dissociative electron capture by gaseous VI4 to give VI3 + I⁻ by ωB97M-V//ωB97X-D3(BJ) (remark: not checked against measurements; unsure, as CCSD(T) disagrees) => thermochemical threshold at 0 K -1.54 eV